DFT results

Rb2PbCdBr6 (P4/mmm) by PET-MAD-S 1.6 (machine-learned potential) -> formation energy -1.52 eV per atom
Sn3Ge3N8 (R-3m) by DFT-PBE -> formation energy 0.27 eV per atom
Hf3Zr5N8 (P-6m2), P-6m2 order with 12% unlike pairs by revTPSS (remark: doubtful: it includes the strain energy of another functional's geometry) -> formation energy -1.83 eV per atom
WB4 (Immm) by MACE-MPA-0 (machine-learned potential) -> formation energy -0.05 eV per atom
LiAuBr2 (R-3m) by DFT-PBEsol -> formation energy -0.71 eV per atom
KFeGe3O8 (P-1) by PBE+U -> formation energy -2.07 eV per atom
In2Ga2As3Sb (R3m) by rev-vdW-DF2 (remark: doubtful: it includes the strain energy of another functional's geometry) -> formation energy -0.15 eV per atom
Au3In (Pm-3m) by PET-MAD-S 1.6 (machine-learned potential) -> formation energy -0.10 eV per atom
HfWCGe (R3m) by DFT-PBEsol -> formation energy -0.37 eV per atom
LiScAuSn (F-43m) by DFT-PBEsol -> formation energy -0.57 eV per atom
Fe3CoNi8 (Pmmm) by SevenNet-l3i5 (machine-learned potential) -> formation energy -0.08 eV per atom
Mn2Au (I4/mmm) by SevenNet-0 (machine-learned potential) (remark: not the ground state; doubtful: it relaxed to a cell whose proportions differ from the given one's by over 8%) -> formation energy 0.13 eV per atom
SrNbO3 (P4/mbm) by DFT-PBEsol -> formation energy -2.96 eV per atom
ScBO3 (Pmmn) by DFT-PBE -> formation energy -2.95 eV per atom
FeNi3Si8 (Cmmm) by DFT (r2SCAN) -> formation energy -0.36 eV per atom
CoRu3Si8 (R-3m) by DFT-PBE -> formation energy -0.32 eV per atom